formula; symmetry; system; method; density of states within about 0.2 eV of the Fermi level [states/eV per atom]
NaAuS₂; #12; in the unit cell of NaAuSe₂; DFT-PBEsol; 0.097